Compound, Space group, Case, Method, Work function φ [eV]
BaPtIn3, P4/nmm, "(100) surface, 4.8 Å film", HSE12s, 3.1
intermetallic RuIr(001) slab, "Pmma, no. 51", d_slab = 18.8 Å, DFT-LDA, 5.7
intermetallic RhNiCuGa(110) slab, "F-43m, no. 216", d_slab = 10.2 Å, optB88-vdW, 4.9
lanthanum palladium gallium silicide LaPdGa2Si, "Imm2, no. 44", "(100) slab, d_slab = 4.2 Å", GGA-PBEsol, 4.0